DFT results

Al10Fe21Ta9 (No. 129) by DFT-r2SCAN => ΔE_f -0.27 eV per atom